Computed values

Compound  Symmetry  Method  Calculated band gap E_g [eV]
CeTiAsO2  Cmcm  HSE06  0.00